First-principles data

- (11-20) Ga5N2P2Sb surface (R3m), 3.6 Å thick layer: r²SCAN E_vac − E_VBM 5.51 eV